{"compound": "AlTaRuCo5", "space_group": "Pmm2", "method": "MACE-MPA-0 (machine-learned potential)", "bulk modulus B0 [GPa]": 199}